Computed values

[PET-OMat-S (machine-learned potential)] trigonal TiTa₃Co₇Cu [P3m1], iridium on the cobalt site (IrCo) (next to 6 Co), substitution level 1/21: substitution energy = -0.50 eV
[HSE] cubic Fr₂TeCl₆ [Fm3̄m]: volume = 35.7 Å³ per atom